Calculated properties

Formula & Symmetry & Case & Functional & Remark & Polycrystalline shear wave velocity [km s⁻¹] & Debye temperature derived from elastic moduli [K] \\
\hline
RbCuAg$_2$Se$_2$ & C2/m & - & PBEsol & - & 1.341 & 144.8 \\
NaAgTa$_2$N$_4$ & P1 & - & PET-OMAD-S (machine-learned potential) & - & 2.052 & 279.7 \\
ScV$_2$B$_6$ & P6$_3$/mmc & - & PET-OMat-S (machine-learned potential) & - & 7.004 & 1123 \\
MnFe$_9$CoPt & I4/mmm & ordering with I4/mmm symmetry, 100% of pairs unlike & MACE-MPA-0 (machine-learned potential) & - & 2.799 & 405.8 \\
ordered Hf$_{0.25}$Zr$_{0.75}$P & P-3m1 & ordering with P-3m1 symmetry, 20% of pairs unlike & PET-OMAD-S (machine-learned potential) & - & 3.324 & 420.6 \\
TaCr$_2$AlC$_2$ & P6$_3$/mmc & - & PBEsol & - & 3.833 & 564.3 \\
FeIn$_5$ & I4/mcm & - & r²SCAN & - & 1.706 & 199.6 \\
ordered Mg$_{0.5}$Cd$_{0.25}$Zn$_{0.25}$S & P1 & - & PET-OMat-S (machine-learned potential) & - & 2.598 & 304.8 \\
V$_2$CrRh$_9$ & P4/mmm & - & r²SCAN & - & 3.805 & 528.1 \\
Hf$_3$W & Immm & in the Ta$_3$W lattice & PBEsol & - & 2.045 & 265.6 \\
Sr$_2$PdLiAs$_2$ & Pmma & - & MACE-MPA-0 (machine-learned potential) & - & 2.310 & 266.7 \\
SrO$_6$Br$_2$ & C2/c & in the BaO$_6$Br$_2$ lattice & PBEsol & - & 1.702 & 214.5 \\
TaTi2C & Cmmm & - & PBEsol & - & 2.704 & 374.0 \\
B19 WIr & - & - & HSE06 & - & 3.087 & 417.4 \\
CrMnIrNi & Pmmm & - & PBEsol & not the ground state; doubtful & 3.679 & 539.6 \\
ordered ScCo$_2$Sn$_{0.5}$Ge$_{0.5}$ & P4/nmm & - & PBEsol & - & 3.207 & 447.5 \\
TaPd$_2$ & Immm & - & optB88-vdW & - & 2.351 & 312.5 \\
ZnCoO$_2$ & Pmmm & - & PBEsol & - & 3.001 & 477.0 \\
Cu2HgSnTe4 & Aem2, No. 39 & - & SevenNet-l3i5 (machine-learned potential) & - & 1.477 & 157.2 \\
Mg2Cd3SSe4 & Imm2 & - & PBEsol & - & 1.838 & 206.4 \\
Y$_2$CuAgSe$_4$ & C2/m & ordering with C2/m symmetry, 100% of pairs unlike & MACE-MPA-0 (machine-learned potential) & - & 1.891 & 214.8 \\
TiSiO4 & Cmmm & - & LDA & - & 5.960 & 950.9 \\
AuAg & I4$_1$/amd & optimized from an orthorhombic Fddd starting geometry & PBEsol & - & 1.503 & 197.6 \\
MnGaAl & P4$_2$/mmc & - & PBEsol & - & 3.758 & 496.3 \\
PbCdSn2Se4 & Cmme & - & PET-MAD-S 1.6 (machine-learned potential) & - & 1.911 & 212.1 \\
MgPd4Zn2Ga & Cmmm & - & PET-OMat-S (machine-learned potential) & - & 2.137 & 290.6 \\
Ni4Sn3Sb & C2/c & - & SevenNet-l3i5 (machine-learned potential) & - & 1.990 & 257.5 \\
Fe$_3$Co$_4$Si & I4/mmm & - & r²SCAN & - & 3.917 & 578.4 \\
TiTaNiGa5 & P4/mmm & on the lattice of TiTaNiAl5 & r²SCAN & - & 2.896 & 387.6 \\
BeZn$_3$TeS$_3$ & Imm2 & ordering with Cm symmetry, 42% of pairs unlike & PET-MAD-S 1.6 (machine-learned potential) & - & 2.856 & 347.3 \\
ZnSiPBi & Cc & - & r²SCAN & - & 2.601 & 298.5 \\
WCr$_2$PtC & P4/mmm & in the WCr$_2$PtN lattice & r²SCAN & - & 3.339 & 474.4 \\